First-principles data

When rhombohedral AlAuCu2Sc4 in R-3m is calculated with DFT (r2SCAN), the mean Bader basin volume (Sc) is 11.7 Å³, the mean Bader basin volume (Cu) is 22.2 Å³, the mean Bader basin volume (Au) is 31.0 Å³ and the mean Bader basin volume (Al) is 24.3 Å³.
When C14H8Cd3N10S6 in P-1 is calculated with r2SCAN+rVV10, the gap slope with pressure is -90.9 meV/GPa, the computed gap slope with log volume is 1.36 eV, the computed least direct gap slope with log volume is 1.44 eV and the hydrostatic bulk modulus is 15.0 GPa.
When tetragonal CaRu4Sn6 in I-42m is calculated with DFT (r2SCAN), the mean Bader charge (Ca) is 1.42 e, the mean Bader charge (Ru) is -0.78 e and the mean Bader charge (Sn) is 0.28 e.
We ran r2SCAN+U on monoclinic Ni3O4 in C2/m and found that its bulk over shear modulus is 1.97, its longitudinal sound speed is 6.89 km/s, its transverse sound speed is 3.79 km/s, its mean sound speed is 4.22 km/s, its Debye temperature is 587 K and its minimum lattice thermal conductivity is 1.8 W/(m K).